Simulation summary

According to r²SCAN+rVV10, a film of magnesium sulfide (100) [Fm-3m] on Ca2ZnN2(001) [I4/mmm], fit 2 has a separation work of 0.565 J/m2, a minimum interfacial distance of 2.06 Å and an interface dipole Δ of 1.19 eV.